MACE-MPA-0 (machine-learned potential) run on Ta2NbRu3 (space group P4/mmm, tetragonal) finished: elastic constant C44 = 40.41 GPa, Poisson's ratio (Hill average) = 0.373, longitudinal speed of sound in a polycrystal = 4.654 km/s, transverse speed of sound in a polycrystal = 2.094 km/s, elastic Debye temperature = 278.1 K
PET-OMat-S (machine-learned potential) run on CuAu-type InGaP2 finished: elastic constant C44 = 49.17 GPa
SevenNet-0 (machine-learned potential) run on Ba6PtSnO2 (space group P4/mmm, tetragonal) finished: elastic constant C44 = 14.03 GPa, Poisson's ratio (Hill average) = 0.354, longitudinal speed of sound in a polycrystal = 3.306 km/s, transverse speed of sound in a polycrystal = 1.570 km/s, elastic Debye temperature = 163.9 K
MACE-MPA-0 (machine-learned potential) run on B5AlN5P (space group P3m1, trigonal) finished: elastic constant C44 = 141.6 GPa
MACE-MPA-0 (machine-learned potential) run on CoAgAl2 (space group P4/mmm, tetragonal) finished: elastic constant C44 = 62.71 GPa, Poisson's ratio (Hill average) = 0.334, longitudinal speed of sound in a polycrystal = 5.628 km/s, transverse speed of sound in a polycrystal = 2.811 km/s, elastic Debye temperature = 391.4 K
PET-MAD-S 1.6 (machine-learned potential) run on Hg3ZnSeTe3 (space group R3m, rhombohedral) finished: elastic constant C44 = 6.48 GPa, Poisson's ratio (Hill average) = 0.381, longitudinal speed of sound in a polycrystal = 2.791 km/s, transverse speed of sound in a polycrystal = 1.225 km/s, elastic Debye temperature = 129.5 K
PET-MAD-S 1.6 (machine-learned potential) run on InBeAs (space group P63/mmc) finished: elastic constant C44 = 5.23 GPa, Poisson's ratio (Hill average) = 0.313, longitudinal speed of sound in a polycrystal = 3.394 km/s, transverse speed of sound in a polycrystal = 1.770 km/s, elastic Debye temperature = 213.0 K
MACE-MPA-0 (machine-learned potential) run on Ba2ScTaO6 (space group P4/mmm) finished: elastic constant C44 = 87.30 GPa, Poisson's ratio (Hill average) = 0.244, longitudinal speed of sound in a polycrystal = 6.266 km/s, transverse speed of sound in a polycrystal = 3.647 km/s, elastic Debye temperature = 494.1 K